| Formula | Space group | Case | Theory | Remark | Result |
|---|---|---|---|---|---|
| amorphous In-Ga-Zn oxide (In:Ga:Zn = 2:3:1) | - | In atom (neighbours O at 2.05, 2.10, 2.12, 2.13 and 2.21 Å; nearest metal Ga at 3.04 Å; 4.11 Å from the defect) at an O vacancy (charge +1; the missing O was bonded to 1 In and 2 Ga; nearest metals Ga at 1.8 Å, In at 2.0 Å, Ga at 2.2 Å, Zn at 3.0 Å and In at 3.2 Å) | HSE06 on r2SCAN geometries | a learned potential made the glass; this form is never the stable one in HSE06 | s-orbital spin population in the atom's PAW sphere 0.002 electrons; atomic p spin population (PAW sphere) 0.002 electrons; d-orbital spin population in the atom's PAW sphere 0.001 electrons |
| clean Ir(111) | - | ordered monolayer of the sulfonic acid C4H10O3S (R-SO3H → RSO3* + ½ H2, R = butyl), 5.24 × 10¹⁴ molecules/cm², 1 per cell | rev-vdW-DF2 | this kind of calculation missed its lab check; such changes were mostly too negative | coating-induced work function change -3.64 eV |
| the gas-phase ligand exchange BHBr2 + SiH4 → BH2Br + SiH3Br | - | - | transition-state theory with Eckart tunneling on PBE0-D3(BJ)//ωB97X-D3(BJ) | not checked against measurements | log10 rate constant (cm3 molecule-1 s-1, 100 °C, high-P limit) -21.4; log10 rate constant (cm3 molecule-1 s-1, 200 °C, high-P limit) -19.7; log10 rate constant (cm3 molecule-1 s-1, 300 °C, high-P limit) -18.5; log10 rate constant (cm3 molecule-1 s-1, 400 °C, high-P limit) -17.7 |
| gaseous SiH3(OMe) | - | name: methoxysilane | binary-encounter-Bethe (BEB) theory on Hartree-Fock orbitals with an ωB97M-V threshold | this method missed its lab check | maximum total ionisation cross section by electron impact 8.19 Å² |
| a free-standing (101) film of 6 cation layers cut from rutile (P42/mnm) GeO2 | - | 2×1 cell, with 2 NH3 taken up on each face per 46 Å² cell | r2SCAN+rVV10 | not checked against measurements | cation layer 1–2 spacing change vs. bulk (layer 1 at surface, avg. of both sides) -1.0 %; cation layer 2–3 spacing change vs. bulk (layer 1 at surface, avg. of both sides) 0.4 %; cation layer 3–4 spacing change vs. bulk (layer 1 at surface, avg. of both sides) -0.1 % |
| SiH3SiH2SiH2 adsorbate on the Si-terminated (111) surface of CoSi2 precovered with 3.4 C₂H₅C₅H₄ per nm² | - | simulation cell of 1.49 nm² in the surface plane | r2SCAN+rVV10//rev-vdW-DF2 | the same calculation in rev-vdW-DF2 missed its lab check on clean surfaces; a pose with a barely broken bond is lower; an adsorbed state may be short-lived; the layer has a lower arrangement that the search missed; the clean surface was searched harder than the layer; the clean surface's cell may differ in width | adsorption energy relative to that on the clean surface (positive = destabilized) 1.05 eV |
| vacuum-separated ZrO2 (-111) slab containing 6 cation layers and constructed from the monoclinic structure (space group P21/c) | - | 2 H2O per side, doping 2 La_Zr and 1 V_O per 44 Å² cell, dopants in the top cation layer | r2SCAN+rVV10 | not checked against measurements; includes a lasting rearrangement of the host; sensitive to the arrangement of H | E_vac offset change vs. undoped film (dopant-side face − far face) -0.33 eV |
| o-HfO2 | Pca21 | Al at the Hf position adjacent to Y at the Hf position, charge -1, spin 1/2, about C1 symmetry, nucleus: O with 1 Al at 1.90 Å, 1 Hf at 2.29 Å and 1 Y at 2.56 Å, with the most spin | PBEsol on HSE06 geometries | this charge is never the stable one; the electron may be partly the host's own | ¹⁷O hyperfine coupling (A_xx + A_yy + A_zz)/3 -31.0 MHz; ¹⁷O anisotropic hfi parameter (A∥ − a)/2 -85.7 MHz; ¹⁷O NQCC -8.38 MHz; site spin magnetisation (Voronoi-cell integration) 0.568 electrons |
| SiO2 on strained Si0.5Ge0.5(001), lattice-matched in-plane to Si | - | Si dangling bond (backed by two Si and one Ge, a centre of the Pb family) near the interface, 0.9 Å into the Si0.5Ge0.5 from interface 1, total charge 0, reaction: Si-H + H2O → Si-OH + H2 | HISS + transition-state theory with a kT/h prefactor | one path at one site in one model; the reactants have a lower arrangement; not checked against measurements | log10 of the zero-point-energy-corrected forward reaction frequency in Hz (s⁻¹) at 125 °C -5.2; log10 of the zero-point-energy-corrected forward reaction frequency in Hz (s⁻¹) at 400 °C 2.5 |
| gaseous Y(MeCp) | - | name: (methylcyclopentadienyl)yttrium | binary-encounter-Bethe (BEB) theory on G0W0 levels//ωB97X-D3(BJ) | not checked against measurements; a ground state's spin is unsure | total electron-impact ionization cross section at 50 eV 21.4 Å²; total electron-impact ionization cross section at 70 eV 21.5 Å²; total electron-impact ionization cross section at 100 eV 20.2 Å²; total electron-impact ionization cross section at 200 eV 15.4 Å²; total electron-impact ionization cross section at 500 eV 8.78 Å²; total electron-impact ionization cross section at 1000 eV 5.27 Å² |
| intermediate of the gas-phase reaction Hf(CH3O)3Cp + Si(OH)3(Si(OH)3) → Hf(Si(OH)3)(CH3O)2Cp + Si(OH)3(OCH3) | - | singlet, whose only reacting bonds are the old Hf-O and the new Si-O; second reactant: a molecular model of an oxygen vacancy, which is an Si-Si bond; surface modeled: silica | PBE0-D3(BJ)//ωB97X-D3(BJ) | not checked against measurements | H(298 K) − ΣH(free reactants, 298 K) -22.6 kJ/mol |
| polar o-phase (Pca21) HfO2 (111) layer between two grounded Ag (111) contacts | - | sharp-interface monodomain model, 6 cation planes, fcc Ag strained to the film's in-plane cell, cubic fluorite reference for P | RPBE on r2SCAN+rVV10 geometries | the same calculation in r2SCAN+rVV10 missed its lab check; the electrode is strained by up to 7.0%; an electrode reconstructed; includes any change in the interface's bonding | change in electron Schottky barrier height on polarization reversal (P away from minus toward the electrode) 0.57 eV |
| gas-phase reaction Al(C2H5)(OH)2 + H2O → Al(OH)3 + C2H6 | - | - | ωB97X-D3(BJ) | - | d(Al-C) for the reacting bond of reactant 1 1.94 angstrom; MBO(Al–C) for the reacting bond in the first reactant 1.05; Hirshfeld stockholder charge of the first reactant's aluminum atom 0.65 e; length of the hydrogen–oxygen bond that reacts in the second reactant 0.96 angstrom; Mayer bond order in reactant 2 of the H–O bond involved in the reaction 1.00 |
| unsaturated Si bond on an Si atom bonded to one Ge, one O and one Si near the interface of HfO2/SiO2 on Si0.5Ge0.5(001) with the in-plane lattice constant of Si | - | 0.4 Å into the Si0.5Ge0.5 from interface 4, the lower (001) face of Si0.5Ge0.5 against SiO2, total charge 0, reaction: among the atoms of Si• + HF, a step that breaks Hf-F and forms Si-F | HISS + transition-state theory with a kT/h prefactor | one path at one site in one model; a more direct path may be much lower; the reactants have a lower arrangement; not checked against measurements | forward rate per second, log10, at T = 125 °C -9.5; forward rate per second, log10, at T = 400 °C -0.1 |
| hydroxylated α-Al2O3(0001) with a bridging OH density of 15.3 nm⁻² | - | band of the wag of SiH2 bonded to Cl and O (mixed with the scissor of SiH2 bonded to Cl and O; one mode per cell) at the reacting site after the step O-H* + SiH2Cl2 → O-SiH2Cl* + HCl, lateral cell size 1.4 nm² | r2SCAN+rVV10 | the product may have lower forms | contrib. of named motion to band 45 % |
| the gas-phase oxidative addition Ir(CH2CHCH2)(CO)2 + CH3OH → IrH(CH2CHCH2)(CH3O)(CO)2 | - | - | transition-state theory with Eckart tunneling on PW6B95-D3(BJ)//ωB97X-D3(BJ) | the same calculation in ωB97M-V missed its lab check on rates; may be far slower at low pressure | log10 rate constant (cm3 molecule-1 s-1, 100 °C, high-P limit) -34.7; log10 rate constant (cm3 molecule-1 s-1, 200 °C, high-P limit) -30.6; log10 rate constant (cm3 molecule-1 s-1, 300 °C, high-P limit) -27.8; log10 rate constant (cm3 molecule-1 s-1, 400 °C, high-P limit) -25.8 |